Computed values

formula & space group & case & method & Seebeck coefficient with 10¹⁹ holes per cm³ at 300 K from the bands alone [μV/K] & conductivity mass with 10¹⁹ holes per cm³ at 300 K [mₑ] & complexity factor with 10¹⁹ holes per cm³ at 300 K & peak power factor with holes at 300 K for 10 fs [μW/(cm K²)] & peak power factor with holes at 300 K for 10 fs along the best axis [μW/(cm K²)] & ratio of the best axis's peak power factor with holes at 300 K to the worst axis's at that doping \\
\hline
InGaAs2 & I-42d & temperature: 300, bands: hse06, doping: 19 & Boltzmann transport at a constant relaxation time (r²SCAN's bands fitted to HSE06's, with spin-orbit coupling) & 246 & 0.43 & 1.9 & 5.5 & 5.6 & 1.0 \\